| compound | case | functional | ZPE contribution to the surface reaction barrier Ea, referenced to the adsorbed reactant [eV] | ZPE(TS) − ZPE(separated reactants) [eV] | zero-point energy correction to the adsorption energy before reaction [eV] | ΔZPE of reaction (separated reactants → product) [eV] |
|---|---|---|---|---|---|---|
| hydroxylated α-cristobalite SiO2(101) with 4.9 single silanols per nm² | reaction O-GeMe3* + O3 → O-GeMe2(OOOMe)* (oxidant's insertion; following O-H* + GeMe4 → O-GeMe3* + CH4; the grafted Ge is bonded to one O of the surface), 1.63 nm² cell | r2SCAN+rVV10 | -0.01 | 0.01 | 0.02 | 0.16 |